First-principles data

At the PET-OMAD-S (machine-learned potential) level, TaAs2 (C2/m) shows a mean atomic volume of 18 Å3/atom. At the r2SCAN level, Br2 Cs1 Rb1 (P4/mmm) (3/3 superlattice) shows an average electron effective mass of 0.36 m₀. At the WC level, Ag1 Au1 Cu1 In1 (P4/mmm) (2/2 superlattice) shows a calculated energy gap of 0.0 eV. According to GFN1-xTB (tight binding), Mo1 S3 Se1 W1 (P3m1) (1/1 superlattice) (remark: doubtful: it relaxed to a cell whose proportions differ from the given one's by over 8%) has an average electron effective mass of 0.84 m₀. At the PBEsol level, Ga1 In1 P1 Sb1 (P3m1) shows an a-axis length of 4.198 angstrom, a unit-cell edge length c of 7.068 angstrom, a mass density of 5.191 g/cm^3, a mean nearest-neighbour distance of 2.550 angstrom and an average distance from Sb to its 4 nearest neighbors of 2.708 angstrom. According to B3LYP, gallium(III) arsenide has a calculated energy gap of 1.5 eV. Measurements on GaAs (F-43m) find a band gap of 1.4 eV (300 K). At the BLYP level, Cd2 Mg1 Te4 Zn1 (Pmm2) (1/1 superlattice) (remark: doubtful: it includes the strain energy of another functional's geometry) shows an E_form of -0.6 eV atom⁻¹. According to PET-OMat-S (machine-learned potential), Al2 Bi1 Sb1 Ti4 (Pmmm) (1/1 superlattice) has a highest phonon frequency at q = 0 for the cell used in the calculation of 292.1 cm^-1.